DFT results

r2SCAN on HSE06 geometries run on rutile SnO2 [P42/mnm], Re on Sn's site, charge +2, spin 1/2, about D2h symmetry, nucleus: O with 1 Re at 1.94 Å and 2 Sn at 2.14 to 2.17 Å, 1.94 Å from the atom with the most spin, mean of 4 alike finished: ¹⁷O quadrupolar coupling constant CQ = 3.25 MHz, local spin population from Voronoi analysis = 0.037 electrons